Simulation summary

LaKSe<sub>2</sub>(10-14) surface (R-3m) by DFT-r2SCAN => ionization potential 4.91 eV